First-principles data

Compound & Symmetry & System & Theory & Remark & Result \\
\hline
V2S3Te & P3m1 & - & OFR2 & - & calculated E_g 0.00 eV \\
Ga2PN & P4/mmm & +2.4% biaxial strain in the (001) plane, other dimensions held & rev-vdW-DF2 & - & density of states N(E) averaged over approximately E_F ± 0.2 eV 0.507 states/eV per atom; avg. Fermi velocity v_F 4.974 10⁵ m/s; strain energy per atom 12.61 meV per atom; direction-averaged in-plane stress σ_ip (positive for tension) 5.852 GPa \\
ZrTiS₆ & Pm & [010]–[001] shear strain: +5.4% & PET-OMat-S+D3(BJ) (machine-learned potential) & - & lowest zone-center optical phonon frequency (negative if imaginary) 72.63 1/cm \\
Ti₆GeSi₂ & P-62m & - & DFT (PBEsol) & - & density of states N(E) averaged over approximately E_F ± 0.2 eV 0.611 states/eV per atom \\
Ga4CN2O & I-42m & - & mBEEF & - & atomic volume 11.8 Å^3/atom \\
Rb₂Ag₂TiSe₄ & C222 & - & MACE-MPA-0 (machine-learned potential) & - & G_Hill 8.91 GPa; VRH Young's modulus 23.12 GPa; Poisson's ratio (Hill) 0.298; polycrystalline longitudinal sound velocity 2.616 km s⁻¹; speed of sound (shear waves, polycrystal) 1.403 km s⁻¹; Debye temperature Θ_D from the average sound velocity 149.2 K \\
Ta₂Mo & C2/m & - & DFT (PBEsol) & doubtful: it relaxed to a cell whose proportions differ from the given one's by over 8% & bulk resistivity at room temperature 10.3 μΩ·cm \\
BaCa₄Cd & P4/mmm & biaxially strained by +3% in the (001) plane & hybrid DFT (HSE06) & - & lowest zone-center optical phonon frequency (negative if imaginary) 38.95 1/cm \\
HfZrSe₂Te₂ & P-3m1 & biaxially strained by -1% in the (0001) plane & r2SCAN+D3(BJ) & without LO-TO splitting & maximum zone-center phonon frequency (no LO-TO splitting) 235 1/cm \\
Sn₅S₂Se₂Te & R3m & - & hybrid DFT (HSE06) & - & atomic volume 27.6 Å^3/atom \\
H₂AlI₅ & P1 & - & PET-OMat-S+D3(BJ) (machine-learned potential) & without LO-TO splitting & maximum zone-center phonon frequency (no LO-TO splitting) 1904 1/cm \\
alpha-Ge₃N₄ & - & +2.4% [11-20] uniaxial strain & DFT (r2SCAN) & - & uniaxial stress σ (positive in tension) 6.172 GPa \\
Cu₄Si & I4/m & +1.5% [001] uniaxial strain & hybrid DFT (HSE06) & - & atomic volume 12.0 Å^3/atom \\
Ga₃AlN₄ & I-42m & -1.5% [001] uniaxial strain & CHGNet 0.3.0 (machine-learned potential) & - & lowest zone-center optical phonon frequency (negative if imaginary) 172.1 1/cm \\
MgZn₃O₄ & P3m1 & +0.75% [0001] uniaxial strain & DFT (r2SCAN) & - & lattice parameter a 3.242 angstrom; lattice constant c 10.45 angstrom; D_calc 4.968 g/cm^3; ⟨d_NN⟩ 1.974 angstrom; shortest Mg nearest-neighbour distance 1.962 angstrom; maximum distance from Mg to its first-shell neighbors 1.980 angstrom \\
Y₆AlCr₂N₃ & C2/m & - & DFT (PBEsol) & not the ground state & density of states N(E) averaged over approximately E_F ± 0.4 eV 0.658 states/eV per atom; degree of spin polarisation around E_F 4.00 %; G_Hill 45.58 GPa; VRH Young's modulus 113.6 GPa; highest zone-center phonon frequency of the computed cell 428.2 1/cm; maximum local spin moment 3.928 μ_B \\